tetragonal FePd2LiO4 (space group P4/nmm); r²SCAN; calculated gap between occupied and unoccupied bands at the sampled k-points (may overestimate the band gap, reported as 0 below 0.1 eV): 1.00 eV
orthorhombic Ti2PbCaO6 (space group Pmm2); GLLB-SC; calculated direct gap E_g,dir: 4.367 eV